DFT results

* Pt-Cu-Al compound PtCu3Al6 in P3m1: SevenNet-0 (machine-learned potential) lowest zone-centre optic mode frequency (negative when imaginary) 52.99 1/cm
* In4STe5 in C2/m: MACE-MPA-0 (machine-learned potential) lowest zone-centre optic mode frequency (negative when imaginary) -50.28 1/cm
* Fe-Co-Ni compound FeCo4Ni4 in I4/mmm: PET-OMat-S (machine-learned potential) lowest zone-centre optic mode frequency (negative when imaginary) 164.1 1/cm
* Zr2V2B3 in C2/m: PET-OMAD-S (machine-learned potential) lowest zone-centre optic mode frequency (negative when imaginary) 164.6 1/cm
* SrRh2SiGe in I4mm: HSE06 lowest zone-centre optic mode frequency (negative when imaginary) 130.9 1/cm
* NaTlIn2ICl3 in Pm: PBEsol lowest zone-centre optic mode frequency (negative when imaginary) 28.11 1/cm, mean clamped-ion dielectric constant 5.661, long-wavelength index of refraction (isotropic average) 2.379
* In4Al2Sb3As3 in P-4m2: PET-MAD-S 1.6 (machine-learned potential) lowest zone-centre optic mode frequency (negative when imaginary) 35.71 1/cm
* TiCo2Al5 in P2/m: HSE06 lowest zone-centre optic mode frequency (negative when imaginary) -83.98 1/cm
* Ti4CrN4 in I4/m: PET-OMat-S (machine-learned potential) lowest zone-centre optic mode frequency (negative when imaginary) 88.90 1/cm
* Ba-Pd-Sn compound BaPdSn2 in C2/c: PET-MAD-S 1.6 (machine-learned potential) lowest zone-centre optic mode frequency (negative when imaginary) 25.14 1/cm
* LiZnSeH in R-3m: PET-OMAD-S (machine-learned potential) lowest zone-centre optic mode frequency (negative when imaginary) 50.29 1/cm
* cerium manganese iridium arsenide (Ce2MnIr4As3) in P-4m2: MACE-MPA-0 (machine-learned potential) (remark: not the ground state) lowest zone-centre optic mode frequency (negative when imaginary) 45.59 1/cm
* thallium rhodium chromium oxide (TlRhCrO6) in P312: SevenNet-0 (machine-learned potential) lowest zone-centre optic mode frequency (negative when imaginary) 52.77 1/cm
* C7H11NO4 in P21, at 4 GPa: r²SCAN+D3(BJ) lowest zone-centre optic mode frequency (negative when imaginary) 48.47 1/cm
* BaSiTe3 in C2/m: PBEsol lowest zone-centre optic mode frequency (negative when imaginary) 21.31 1/cm
* magnesium lanthanum hafnium oxide (MgLa2HfO6) in R-3: PBEsol lowest zone-centre optic mode frequency (negative when imaginary) -60.39 1/cm, mean clamped-ion dielectric constant 4.750, long-wavelength index of refraction (isotropic average) 2.179, double refraction (n_e − n_o) -0.102
* Fe-Al-Sn compound Fe2Al3Sn in Fd-3m: SevenNet-l3i5 (machine-learned potential) lowest zone-centre optic mode frequency (negative when imaginary) -25.10 1/cm
* TaSi4C5 in P3m1: PET-MAD-S 1.6 (machine-learned potential) lowest zone-centre optic mode frequency (negative when imaginary) 95.06 1/cm
* Hf-Ru-Pt compound Hf8Ru3Pt in P4/mmm: PBEsol lowest zone-centre optic mode frequency (negative when imaginary) 35.22 1/cm
* Co-Ni-Ta-V compound Co6NiTa2V2 in P3m1: MACE-MPA-0 (machine-learned potential) lowest zone-centre optic mode frequency (negative when imaginary) 59.52 1/cm
* SnHfS2Se2, nanosheet: r2SCAN lowest zone-centre optic mode frequency (negative when imaginary) 38.99 1/cm
* CdHg4Se2Te3 in I-4m2: SG4 lowest zone-centre optic mode frequency (negative when imaginary) 17.55 1/cm
* W-Co-Al compound W3Co2Al3 in P-62m: HSE06 lowest zone-centre optic mode frequency (negative when imaginary) 77.01 1/cm
* barium yttrium aluminum oxide (BaYAlO4) in I4mm: r2SCAN lowest zone-centre optic mode frequency (negative when imaginary) 100.2 1/cm
* Y-Rh-Ga-Pb compound YRh2GaPb in P4/nmm: MACE-MPA-0 (machine-learned potential) lowest zone-centre optic mode frequency (negative when imaginary) 35.27 1/cm
* NbVPt6 in P4/mmm: MACE-MPA-0 (machine-learned potential) lowest zone-centre optic mode frequency (negative when imaginary) 81.61 1/cm
* FeCo2PdNi4 in P-4m2: EAM (force field) lowest zone-centre optic mode frequency (negative when imaginary) 127.7 1/cm
* manganese aluminum germanide (MnAl2Ge) in Cmcm: PET-OMat-S (machine-learned potential) lowest zone-centre optic mode frequency (negative when imaginary) 77.67 1/cm
* rubidium lithium selenide (RbLiSe) in P4/nmm, +2.4% [100] uniaxial strain, lateral dimensions fixed: PET-OMat-S+D3(BJ) (machine-learned potential) lowest zone-centre optic mode frequency (negative when imaginary) 69.41 1/cm
* Ba5BiAsO2 in Cm: SevenNet-0+D3(BJ) (machine-learned potential) lowest zone-centre optic mode frequency (negative when imaginary) 41.74 1/cm
* Mg-Pd-Cd compound Mg3Pd4Cd2 in P-3m1: PBEsol lowest zone-centre optic mode frequency (negative when imaginary) 52.07 1/cm
* Sr-Cu compound Sr5Cu in P4/mmm: HSE06 lowest zone-centre optic mode frequency (negative when imaginary) 26.06 1/cm